{"formula": "calcium indate", "sg": "Fd-3m, no. 227", "xc": "r2SCANh", "E_form [eV atom⁻¹]": -2.25}
{"formula": "Rb2CuTaTe4", "sg": "Fddd, no. 70", "xc": "r²SCAN", "E_form [eV atom⁻¹]": -0.79}
{"formula": "La6YCd", "sg": "Fm-3m, no. 225", "xc": "PBEsol", "E_form [eV atom⁻¹]": -0.07}
{"formula": "CsNiO2", "sg": "Cmce, no. 64", "xc": "r2SCAN+U", "E_form [eV atom⁻¹]": -1.19}
{"formula": "AgHg2InS4", "sg": "I-42m, no. 121", "xc": "r²SCAN", "E_form [eV atom⁻¹]": -0.39}
{"formula": "Cu2Ag2Sn", "sg": "R-3m, no. 166", "xc": "vdW-DF-cx", "E_form [eV atom⁻¹]": 0.05}
{"formula": "Mn2AsTe", "sg": "P-6m2, no. 187", "xc": "r²SCAN", "E_form [eV atom⁻¹]": -0.40}
{"formula": "La3AlO6", "sg": "Cmc21, no. 36", "xc": "r²SCAN", "E_form [eV atom⁻¹]": -3.63}
{"formula": "Sr2Sn", "sg": "Pnma", "xc": "r²SCAN", "E_form [eV atom⁻¹]": -0.75}
{"formula": "Li3BaSrNbN4", "sg": "Cc", "xc": "HSE06", "E_form [eV atom⁻¹]": -0.88}
{"formula": "MgMnGe", "sg": "Pnma, no. 62", "xc": "r²SCAN", "E_form [eV atom⁻¹]": -0.27}
{"formula": "Ti2CuZn", "sg": "Fm-3m, no. 225", "xc": "r²SCAN", "E_form [eV atom⁻¹]": -0.14}
{"formula": "HfPt3Cu2Be12", "sg": "Imm2, no. 44", "xc": "PBEsol", "E_form [eV atom⁻¹]": -0.45}
{"formula": "magnesium silicon arsenide", "sg": "P41212, no. 92", "xc": "r²SCAN", "E_form [eV atom⁻¹]": -0.35}
{"formula": "tin(IV) sulfide", "sg": "I-42d, no. 122", "xc": "HSE06+D3", "E_form [eV atom⁻¹]": -0.40, "experiment": "SnS2 (berndtite, P-3m1): formation enthalpy = -36.7 kcal/mol, or -0.53 eV/atom"}
{"formula": "Cu2CdGeSeS3", "sg": "Cm, no. 8", "xc": "r²SCAN", "E_form [eV atom⁻¹]": -0.49}